First-principles data

compound  symmetry  case  functional  result
CaRh₆As₄  P-6m2, hexagonal  point defect P_As (9-fold site), 1-in-12 replacement  r²SCAN  lattice constant a 7.206 angstrom; unit-cell edge length c 3.763 angstrom; average of the 9 shortest interatomic distances from the doping site 2.458 angstrom; volume change per atom -0.861 %
CrB-type ScSi  -  point defect Ta_Sc, 1-in-14 replacement  HISS  DOS near EF (about ±0.4 eV) 0.359 states/eV per atom
Ca₂Rh₃AlSi₄  P-4m2, tetragonal  point defect Rh_Ca⁰, periodic cell with 30 atoms  r²SCAN  average nearest-neighbor outward relaxation at the defect site -0.046 angstrom; maximum host-atom displacement Δr_max 0.300 angstrom
Al₄N₃P  P3m1, trigonal  point defect v_N⁰ (site 1 of 3), 32-atom supercell, referenced to the pure elements  PET-OMat-S (machine-learned potential)  formation enthalpy 5.03 eV
(1 0 0) LaRhSn₂ surface  Cmcm, orthorhombic  t_film = 6.8 Å  r²SCAN  mean distance to the closest neighbouring atom 2.742 angstrom; film thickness (nucleus to nucleus) 4.967 angstrom; shortest interatomic distance 2.544 angstrom
Ag₂Cu₇  R-3, rhombohedral  -  r²SCAN  DOS near EF (about ±0.2 eV) 0.285 states/eV per atom
Co2AuCu3Sn6  P312  (11-20) surface, 7.0 Å film  GGA-PBEsol  DOS near EF (about ±0.2 eV) 0.503 states/eV per atom
(0 0 1) Ta₄NbC₄ surface  I4/m, tetragonal  t_film = 4.4 Å  HSE06  vacuum work function 3.39 eV